Simulation summary

* GaAl(PO4)2 [P3121]: r2SCAN meta-GGA magnetization M 0.00 μB/atom
* metacinnabar (mercury sulfide): r²SCAN+rVV10 magnetization M 0.00 μB/atom
* gamma-magnesium orthogermanate: r²SCANh magnetization M 0.00 μB/atom
* rhombohedral CuO12Ru3 [R3c, rhombohedral]: r²SCAN+U (remark: the magnetic order is undecided) magnetization M 0.06 μB/atom
* monoclinic BaCu2Mg2 [C2/m, monoclinic]: r2SCAN meta-GGA magnetization M 0.00 μB/atom
* BaMg4Si3 [P4/mmm]: r2SCAN meta-GGA magnetization M 0.00 μB/atom
* Ag2Mn2Fe(PO4)3 [C2]: r²SCAN+U magnetization M 0.25 μB/atom
* Cs2ZnTe2 [Ibam]: r²SCAN+rVV10 magnetization M 0.00 μB/atom
* V5GaC2 [Amm2]: r2SCAN meta-GGA magnetization M 0.00 μB/atom
* cubic BNi6Sc2 [Fm-3m, cubic]: r2SCAN meta-GGA (remark: the magnetic order is undecided) magnetization M 0.09 μB/atom
* LaRuSi2 [P21/m]: r2SCAN meta-GGA magnetization M 0.00 μB/atom
* monoclinic CaClInO2 [C2/m, monoclinic]: r2SCAN meta-GGA magnetization M 0.00 μB/atom